DFT results

[SevenNet-0 (machine-learned potential)] V2PdAu5 (I4/mmm) (remark: doubtful: the cell and its end members may not have kept one structure): energy of mixing from VPd3 and VAu3 in the Pm-3m structure = -7.532 meV/atom